DFT results

Within r²SCAN ΔSCF, Al on Ga's site next to Be on Ga's site in β-Ga2O3 in C2/m (charge -1, on the Ga site with 6 O at 1.94 to 2.07 Å and the Ga site with 4 O at 1.84 to 1.87 Å, atom: Be with 4 O at 1.64 to 1.84 Å, part of the defect) (remark: such values missed their lab check, which had only other elements; functionals differ on Be's initial-state shifts) is found to have an initial-state component of the Be 1s XPS chemical shift, referenced to beryllium substituting for gallium in the -1 charge state of 0.02 eV and a final-state component of the Be 1s CLS (vs. Be_Ga with q = -1) of 0.01 eV.
B on C's site next to Be on C's site in C in Fd-3m (charge -1, atom: Be with 3 C at 1.60 Å and 1 B at 2.02 Å, part of the defect) was studied in r²SCAN ΔSCF (remark: such values missed their lab check, which had only other elements; one k-point can split like atoms by about 0.3 eV; functionals differ on Be's initial-state shifts), where its initial-state component of the Be 1s XPS chemical shift, referenced to beryllium substituting for carbon in the -2 charge state equals 2.99 eV and its final-state component of the Be 1s CLS (vs. Be_C with q = -2) equals -0.02 eV.